crystal, space group, theory, density of states N(E) averaged over approximately EF ± 0.2 eV [states/eV per atom]
Mn2InB2, Cmmm, PBEsol, 0.727